Simulation summary

According to r2SCAN molecular dynamics, the recoil ejection of HfF5 from the surface of rearranged form of amorphous HfO2 with F, then modified (added HF: 1.7 per nm²) (one trajectory at a recoil energy of 10.25 eV, collective outward-normal kick to HfF₅ including bridging ligands, 1 Hf-O and 4 F-Hf surface bonds, Hf 1.84 Å below the highest atom, 1.19 nm² cell, 0 K, departing species defined as the kicked atoms and any ligands hanging on them, excluding any that split off) (remark: may be off, as the trajectory didn't conserve energy well; a learned potential made the glass) has a decelerating force on the departing fragment at 20.8 fs of 6.07 eV/Å, a decelerating force on the departing fragment at 43.3 fs of 4.66 eV/Å, a decelerating force on the departing fragment at 71.8 fs of 1.02 eV/Å, a decelerating force on the departing fragment at 103.3 fs of 3.35 eV/Å, a decelerating force on the departing fragment at 140.8 fs of -1.39 eV/Å and a decelerating force on the departing fragment at 184.3 fs of 1.52 eV/Å.
According to r2SCAN molecular dynamics, the recoil ejection of SiI from the surface of H-passivated Si(100)-2×1 (one H on every dimer atom) after H-to-I exchange at an areal density of 6.8 nm⁻² (kick along the outward normal to the group SiI as a whole, which has 3 Si-Si bonds to the surface and whose Si lies 2.45 Å below the highest atom, 1.18 nm² cell at 0 K, one trajectory after a recoil of 27.43 eV, the departing fragment being the kicked atoms with any ligands that hung on them, less any that have broken away) has a decelerating force on the departing fragment at 67.3 fs of 1.28 eV/Å, a decelerating force on the departing fragment at 77.73 fs of 1.08 eV/Å, a decelerating force on the departing fragment at 88.36 fs of 0.89 eV/Å, a decelerating force on the departing fragment at 134.21 fs of -0.25 eV/Å and a decelerating force on the departing fragment at 147.35 fs of -0.23 eV/Å.
According to r2SCAN molecular dynamics, the recoil ejection of InF from the surface of reconstructed a-InGaZnO₄ surface with OH, where F has displaced OH at 3.4 per square nanometre (outward-normal kick to InF (4× In-O, 1× In-F surface bonds, In at −1.99 Å relative to the highest atom), 1.16 nm² cell area, 0 K, one trajectory, 8.959 eV recoil, fragment comprising the kicked atoms and ligands that remained bound to them, less any that dissociated) (remark: may be off, as the trajectory didn't conserve energy well; a learned potential made the glass) has a decelerating force on the departing fragment at 193.3 fs of 0.72 eV/Å, a decelerating force on the departing fragment at 269.8 fs of -0.63 eV/Å, a decelerating force on the departing fragment at 335.8 fs of 1.45 eV/Å, a decelerating force on the departing fragment at 421.3 fs of -1.42 eV/Å and a decelerating force on the departing fragment at 497.8 fs of 0.82 eV/Å.
According to r2SCAN molecular dynamics, the recoil ejection of SiF2 from the surface of α-quartz SiO₂(0001) with 9.7 geminal silanol groups per nm², after substitution of F for OH at 6.3 per nm² (outward-normal kick to SiF₂ (2× Si-O surface bonds, Si at −1.28 Å relative to the highest atom), 1.44 nm² cell area, 0 K, one trajectory, 17.77 eV recoil, fragment comprising the kicked atoms and ligands that remained bound to them, less any that dissociated) (remark: may be off, as the trajectory didn't conserve energy well) has a decelerating force on the departing fragment at 7.51 fs of 8.29 eV/Å, a decelerating force on the departing fragment at 16.49 fs of 9.39 eV/Å, a decelerating force on the departing fragment at 26.23 fs of 9.33 eV/Å, a decelerating force on the departing fragment at 42.73 fs of 6.44 eV/Å, a decelerating force on the departing fragment at 84.73 fs of 0.15 eV/Å and a decelerating force on the departing fragment at 200.23 fs of 0.43 eV/Å.
According to r2SCAN molecular dynamics, the recoil ejection of MoO from the surface of O-doped ML MoS₂, 2.9 nm⁻² of O on S sites (outward-normal kick to the whole MoO group incl. shared ligands, 4 Mo-S, 1 Mo-O and 2 O-Mo bonds to the surface, Mo 1.66 Å below the highest atom, 1.40 nm² cell, 0 K, one trajectory, 19.29 eV recoil, departing fragment = kicked atoms plus ligands that stayed on them, minus any that broke away) has a decelerating force on the departing fragment at 95.3 fs of 5.34 eV/Å, a decelerating force on the departing fragment at 118.99 fs of 0.42 eV/Å, a decelerating force on the departing fragment at 144.76 fs of 2.68 eV/Å, a decelerating force on the departing fragment at 183.36 fs of -0.85 eV/Å and a decelerating force on the departing fragment at 220.67 fs of 0.61 eV/Å.